Calculated properties

At the transition-state theory on rev-vdW-DF2//r²SCAN+rVV10 level, the reaction [C8H17O3P]H* + Hf(NMe2)4 → [C8H17O3P]Hf(NMe2)3* + HNMe2 (Hf(NMe2)4 = tetrakis(dimethylamido)hafnium) at a full inhibitor layer of octylphosphonic acid (bound by OctPO3H2 + OH* → PC8H17O3* + H* + H2O; 5.0 per nm²) on OH-terminated amorphous HfO₂ (6.7 OH nm⁻²) (1.19 nm² supercell, gas pressure 10 Pa) (remark: not checked against measurements; from a constrained structure, not a true saddle; one patch of a glass that a learned potential made; the final products' energy is unknown; the reference layer relaxed to a lower form; with estimated vibrations) shows a log10(r_net / s⁻¹) per site at 150 °C, competing reactions neglected of -94.1, a log10(r_net / s⁻¹) per site at 250 °C, competing reactions neglected of -77.6 and a log10(r_net / s⁻¹) per site at 350 °C, competing reactions neglected of -66.4.